r2SCAN meta-GGA run on La5B2N6 in C2/m finished: formation enthalpy = -1.5 eV atom⁻¹